DFT results

With r²SCAN, we obtain for osmium diffusing by the vacancy mechanism in columbium carbide in #225 (replacing niobium, with a niobium-site vacancy as its partner) a Bader charge on Os in the most stable configuration of 0.77 e, a μ(Os) in the lowest-energy state of 0 Bohr magnetons, a ground-state relaxation volume of -5.1 Å^3 and a closest Os-C contact in the lowest-energy structure of 2.14 Å.

Calculations on an F atom (bonded to Mo; F-Mo 1.81 Å; one of 2 alike) of intact adsorbed MoF6 on clean m-HfO2(001) (adsorbed at a surface density of 0.95 × 10¹⁴ per cm²) with PBEsol ΔSCF on r2SCAN+rVV10 geometries (remark: not checked against measurements; the surface is metastable, as it has a lower form; partly dissociated, with a bond stretched by over 18%; at best metastable, as a reacted form is lower; a bond of the surface opens; less sure, as electrons probably drifted into a level that the hole pulls down) yield a F 1s binding energy shift relative to F bonded to Mo in gas-phase MoF6 of -1.86 eV.

With rev-vdW-DF2, we obtain for the band of the O-C stretch of CH3 bonded to O (2 modes per cell) at the reacting site after the step N-H* + SiPh(OMe)3 → N-SiPh(OMe)2* + MeOH on (0001) surface of β-Si3N4 bearing 6.0 NH2 and 6.0 NH per square nanometer (1.5 nm² supercell) (remark: such values missed their lab check in r2SCAN+rVV10; the product may have lower forms) a harmonic vibrational frequency (intensity-weighted average) of 1059 cm-1.

With HSE06 (partly with r2SCAN force constants) + T-matrix and Boltzmann transport, we obtain for a substitutional chlorine impurity at the carbon site in 4H-carborundum (4H, hex. C site, net charge -1, 1E+20 defects/cc, excl. free-carrier scattering, orientation avg.) (remark: the same calculation in r2SCAN missed its lab check on dopants that give free carriers; from a small supercell, whose images affect the defect strongly) a lattice thermal conductivity at 300 K with defect scattering from the mass difference only of 350 W m-1 K-1.